Simulation summary

Task: estimate the AM05 result for SrMgAgSn2 (I-4m2) (-1.5% uniaxial strain along [001]).
Answer: average volume per atom 25.8 Å³/atom

Task: estimate the AM05 result for orthorhombic Y₃ScAg₆ (Amm2) (remark: doubtful: it includes the strain energy of another functional's geometry).
Answer: ΔH_mix relative to Sc₂Ag₃ (I4/mmm) and Y₂Ag₃ (I4/mmm) 9.752 meV/atom